Calculated properties

At the r2SCAN level, the C(N)-Vac(N) associate in AlN (aluminum nitride) (q = 0, point group Cs) shows an average distance between the defect C atom and 3 neighboring Al atoms of 1.884 angstrom and a total magnetic moment (spin contribution) of 0 μB.